We ran r2SCAN+rVV10 on K2YbCuCl6 (Fm-3m) and found that its Re(ε) at 633 nm is 2.9 and its absorptive part ε_2 of the complex permittivity for 633 nm light is 0.01.
We ran r²SCAN on Pd3ZnSb (P21/m) and found that its Re(ε) at 633 nm is -3.2 and its absorptive part ε_2 of the complex permittivity for 633 nm light is 14.
We ran r²SCAN on MoMnCo2 (P4/mmm) and found that its Re(ε) at 633 nm is 13 and its absorptive part ε_2 of the complex permittivity for 633 nm light is 27.
We ran r²SCAN on YTiZn4 (F-43m, cubic) and found that its Re(ε) at 633 nm is -1.7 and its absorptive part ε_2 of the complex permittivity for 633 nm light is 12.
We ran r²SCAN on Hf2ZnAs (P2_1/m, monoclinic) and found that its Re(ε) at 633 nm is 4.2 and its absorptive part ε_2 of the complex permittivity for 633 nm light is 18.
We ran r²SCAN on Ba2CuGa5 (Cmcm, orthorhombic) and found that its Re(ε) at 633 nm is 3.3 and its absorptive part ε_2 of the complex permittivity for 633 nm light is 22.
We ran r²SCAN on NiCuBi2 (P-3m1, trigonal) and found that its Re(ε) at 633 nm is -15 and its absorptive part ε_2 of the complex permittivity for 633 nm light is 22.
When Ca2Os2Ge2C (C2/m, monoclinic) is calculated with r²SCAN, the Re(ε) at 633 nm is 8.2 and the absorptive part ε_2 of the complex permittivity for 633 nm light is 9.3.
We ran r²SCAN on Mg4Rh2GeSi (P-6m2) and found that its Re(ε) at 633 nm is 0.55 and its absorptive part ε_2 of the complex permittivity for 633 nm light is 16.
We ran r²SCAN on Ba2Sr2Ga3 (C2/m, monoclinic) and found that its Re(ε) at 633 nm is -5.3 and its absorptive part ε_2 of the complex permittivity for 633 nm light is 13.
When Mn3FeN4 (I-42m) is calculated with r²SCAN, the Re(ε) at 633 nm is 6.4 and the absorptive part ε_2 of the complex permittivity for 633 nm light is 13.
We ran r²SCAN on Nb12ZnGa3 (Pmmm) and found that its Re(ε) at 633 nm is -3.5 and its absorptive part ε_2 of the complex permittivity for 633 nm light is 30.
We ran r²SCAN on TaPtCu (P-6m2) and found that its Re(ε) at 633 nm is 9.3 and its absorptive part ε_2 of the complex permittivity for 633 nm light is 17.
When marcasite CoS2 is calculated with r²SCAN, the Re(ε) at 633 nm is 11 and the absorptive part ε_2 of the complex permittivity for 633 nm light is 6.9.
When Y2ScRh3 (Cmmm, orthorhombic) is calculated with r²SCAN, the Re(ε) at 633 nm is -4.1 and the absorptive part ε_2 of the complex permittivity for 633 nm light is 9.7.
We ran r²SCAN on Sr2CaLaPt (P4/mmm, tetragonal) and found that its Re(ε) at 633 nm is -8.0 and its absorptive part ε_2 of the complex permittivity for 633 nm light is 8.5.
When NbRu6In5 (Cmmm, orthorhombic) is calculated with r²SCAN, the Re(ε) at 633 nm is 12 and the absorptive part ε_2 of the complex permittivity for 633 nm light is 19.
We ran r²SCAN on Y5Ni6 (Cmmm, orthorhombic) and found that its Re(ε) at 633 nm is -5.9 and its absorptive part ε_2 of the complex permittivity for 633 nm light is 24.
We ran r²SCAN on Y2InSi (P2_1/m, monoclinic) and found that its Re(ε) at 633 nm is 5.4 and its absorptive part ε_2 of the complex permittivity for 633 nm light is 12.
We ran r²SCAN on Y8GeSe3S4 (R-3m, rhombohedral) and found that its Re(ε) at 633 nm is -1.4 and its absorptive part ε_2 of the complex permittivity for 633 nm light is 3.7.
When BiScTaO6 (P4_2nm, tetragonal) is calculated with r²SCAN, the Re(ε) at 633 nm is 6.2 and the absorptive part ε_2 of the complex permittivity for 633 nm light is 3.1.
We ran r²SCAN on PtIn (P63/mmc) and found that its Re(ε) at 633 nm is -4.4 and its absorptive part ε_2 of the complex permittivity for 633 nm light is 14.
We ran r²SCAN on YMgPd5Si2 (P4/mmm, tetragonal) and found that its Re(ε) at 633 nm is -4.4 and its absorptive part ε_2 of the complex permittivity for 633 nm light is 26.
We ran r²SCAN on Ba2IrPtZn6 (Fm-3m, cubic) and found that its Re(ε) at 633 nm is 11 and its absorptive part ε_2 of the complex permittivity for 633 nm light is 6.7.
We ran r²SCAN on Y3Mg2RhIr2Zn (Amm2, orthorhombic) and found that its Re(ε) at 633 nm is -2.6 and its absorptive part ε_2 of the complex permittivity for 633 nm light is 20.
When Y3CBi (Cmmm, orthorhombic) is calculated with r²SCAN, the Re(ε) at 633 nm is 6.1 and the absorptive part ε_2 of the complex permittivity for 633 nm light is 12.
We ran r²SCAN on Ti2AgN (Cmcm, orthorhombic) and found that its Re(ε) at 633 nm is -2.4 and its absorptive part ε_2 of the complex permittivity for 633 nm light is 19.
We ran r²SCAN on Ca3Pd2Zn2P4 (P-3m1, trigonal) and found that its Re(ε) at 633 nm is 9.2 and its absorptive part ε_2 of the complex permittivity for 633 nm light is 8.6.
When MgHf2TiN4 (Imma, orthorhombic) is calculated with r²SCAN, the Re(ε) at 633 nm is -1.3 and the absorptive part ε_2 of the complex permittivity for 633 nm light is 2.5.
We ran r²SCAN on EuMn2As2 (P-3m1, trigonal) and found that its Re(ε) at 633 nm is 12 and its absorptive part ε_2 of the complex permittivity for 633 nm light is 8.8.
We ran r²SCAN on La5IrAu2 (Pbam) and found that its Re(ε) at 633 nm is -8.1 and its absorptive part ε_2 of the complex permittivity for 633 nm light is 15.
We ran r²SCAN on SrMgPt2Zn (I-4m2, tetragonal) and found that its Re(ε) at 633 nm is 5.0 and its absorptive part ε_2 of the complex permittivity for 633 nm light is 15.